First-principles data

Q: What does LDA on r²SCAN+rVV10 geometries give for tetragonal (P4mm) BaTiO3(001) sandwiched between SrO-terminated SrRuO3(001) electrodes under short-circuit conditions (t_FE = 17 cation layers, TiO2-terminated, film strain ε_xx = ε_yy = -2.2%, cubic perovskite SrRuO3 strained to the FE lattice, sharp interfaces, single domain) (remark: the same calculation in HSE06 missed its lab check; sensitive to spin; a band edge is near the Fermi level in r2SCAN+rVV10, so carriers may spill into the film)?
A: The electron Schottky barrier height with polarization pointing away from the interface is 1.00 eV, the electron barrier height for polarization directed toward the interface is -0.13 eV, the hole barrier height for polarization directed away from the interface is 0.79 eV and the Schottky barrier for holes Φ_Bp (P toward the contact) is 1.93 eV.

Q: What does LAK on r²SCAN geometries give for a Ga atom (neighbours O at 1.89, 1.90, 1.92 and 2.10 Å; H at 1.71 Å; nearest metal In at 3.11 Å; 1.71 Å from the defect) at an O vacancy holding one H (charge +1; as H on metal; the missing O was bonded to 3 In and 1 Ga; nearest metals Ga at 1.9 Å, In at 2.2 Å, In at 2.4 Å, In at 2.5 Å and Ga at 3.4 Å) in a-InGaZnO (In:Ga:Zn = 2:1:2) (remark: such values missed their lab check; a learned potential made the glass)?
A: The ⁷¹Ga quadrupole coupling C_Q (eQV_zz/h) is 6.8 MHz and the asymmetry parameter of the nuclear quadrupole interaction is 0.73.